When tetragonal La-Rh-Ga compound LaRhGa6 [P4/mmm] is calculated with optB88-vdW, the formation energy from the elements is -0.51 eV per atom.
We ran DFT (PBEsol) on TaNb2Cu6In3 [Cmmm] (remark: without LO-TO splitting) and found that its maximum zone-center phonon frequency (no LO-TO splitting) is 218 cm⁻¹.
When tetragonal Y4Ge2N [I4/mmm] is calculated with optB86b-vdW, the formation energy from the elements is -1.12 eV per atom.
We ran PBEsol+DMFT on tetragonal V-Mn-Ru compound VMnRu2 [P4/mmm] and found that its theoretical electronic band gap is 0.00 eV.